DFT results

rev-vdW-DF2 gives CHCHCHCC on Al-terminated Al₃Ta(110) a shortest C–Al bond length between adsorbate and surface of 1.93 Å, a shortest C–Ta bond length between adsorbate and surface of 2.40 Å, a longest C–C bond in the adsorbed species of 1.41 Å and a largest C-H bond length inside the adsorbate of 1.10 Å.
rev-vdW-DF2 predicts that cyclo-C(CCH₃)CCHCHCH adsorbed on the Al/Ni-terminated NiAl(110) surface has a shortest C–Al bond length between adsorbate and surface of 1.95 Å, a shortest C–Ni bond length between adsorbate and surface of 2.09 Å and a longest C–C bond in the adsorbed species of 1.52 Å.
rev-vdW-DF2 gives CHNH₂ on Al-terminated Al₃Ti(110) a shortest C–Al bond length between adsorbate and surface of 1.98 Å, a shortest C–Ti bond length between adsorbate and surface of 2.31 Å, a shortest N–Al bond length between adsorbate and surface of 1.95 Å, an intramolecular C–H bond length of the adsorbed species of 1.10 Å, an intramolecular C–N bond length of the adsorbed species of 1.51 Å and an intramolecular N–H bond length of the adsorbed species of 1.03 Å.
rev-vdW-DF2 predicts that C₂H₅* on Al-terminated θ-CuAl₂(001) with 10.9 N* per nm² already present (lateral cell area: 1.46 nm²) (remark: the surface itself rearranges; may include a further rebuilding of the surface) has a shortest C–Al bond length between adsorbate and surface of 2.00 Å, a largest C-H bond length inside the adsorbate of 1.11 Å and a C-C bond length of the adsorbed species of 1.54 Å.
rev-vdW-DF2 gives Al(C2H5)2(acac) adsorbed on Al-terminated RuAl(100) (acac: acetylacetonate) a shortest C–Al bond length between adsorbate and surface of 2.17 Å, a shortest O–Al bond length between adsorbate and surface of 1.92 Å, an intramolecular Al–C bond length of the adsorbed species of 1.99 Å, a longest C–C bond in the adsorbed species of 1.54 Å, a largest Al-O bond length inside the adsorbate of 1.90 Å and a largest C-O bond length inside the adsorbate of 1.49 Å.
r2SCAN+rVV10 gives enol-Hacac/Al(111) (clean surface) (molecular adsorbate, areal density 0.91 nm⁻²) a shortest bond from adsorbate C to surface Al of 2.11 Å, a shortest bond from adsorbate O to surface Al of 1.81 Å, a largest change in C–O bond distance upon adsorption of 0.232 Å, a maximum change in C–C bond length upon adsorption of 0.105 Å and a largest change in O–H bond distance upon adsorption of -0.051 Å.
rev-vdW-DF2 predicts that CH3CHCHC adsorbed on Al/Ir-terminated IrAl(110) has a shortest C–Al bond length between adsorbate and surface of 1.93 Å, a shortest C–Ir bond length between adsorbate and surface of 2.04 Å, a longest C–C bond in the adsorbed species of 1.50 Å and an intramolecular C–H bond length of the adsorbed species of 1.10 Å.
rev-vdW-DF2 predicts that CH3NCH adsorbed on Al/Sc-terminated Al3Sc(111) has a shortest C–Al bond length between adsorbate and surface of 1.98 Å, a shortest C–Sc bond length between adsorbate and surface of 2.39 Å, a shortest N–Al bond length between adsorbate and surface of 1.96 Å, a shortest N–Sc bond length between adsorbate and surface of 2.35 Å, an intramolecular C–H bond length of the adsorbed species of 1.10 Å and a largest C-N bond length inside the adsorbate of 1.47 Å.
rev-vdW-DF2 predicts that Al(C₂H₅)₃I/γ-TiAl(110) (Al-terminated) has a shortest C–Al bond length between adsorbate and surface of 2.44 Å, a shortest I–Al bond length between adsorbate and surface of 2.76 Å, a largest Al-C bond length inside the adsorbate of 2.05 Å, a longest C–C bond in the adsorbed species of 1.54 Å and an intramolecular Al–I bond length of the adsorbed species of 2.81 Å.
rev-vdW-DF2 gives CCN/RhAl(110) with mixed Al/Rh termination a shortest C–Al bond length between adsorbate and surface of 1.98 Å, a shortest C–Rh bond length between adsorbate and surface of 2.37 Å, a C-C bond length of the adsorbed species of 1.40 Å and an intramolecular C–N bond length of the adsorbed species of 1.17 Å.
r2SCAN+rVV10 gives CF₂ adsorbate on a clean AlN(101̄0) substrate (molecular adsorbate, areal density 1.08 nm⁻²) (remark: at best metastable, as a reacted form is lower in r2SCAN+rVV10) a shortest bond from adsorbate C to surface Al of 2.14 Å, a shortest bond from adsorbate C to surface N of 1.50 Å and a largest change in C–F bond distance upon adsorption of 0.082 Å.
r2SCAN+rVV10 predicts that BMe3 adsorbed on bare α-Al2O3(0001) (molecular adsorbate, areal density 0.73 nm⁻²) has a shortest bond from adsorbate C to surface Al of 2.13 Å, a shortest bond from adsorbate B to surface O of 1.67 Å, a largest change in B–C bond distance upon adsorption of 0.149 Å and a largest change in C–H bond distance upon adsorption of 0.028 Å.